monoclinic Hf1 Nb1 O8 Sr1 Ta1 (#8) | SevenNet-0+D3(BJ) (machine-learned potential) (remark: doubtful: the cell and its end members may not have kept one structure) | E_mix (ref. SrHfTa2O8 and SrHfNb2O8, both Cm): 0.915 meV atom⁻¹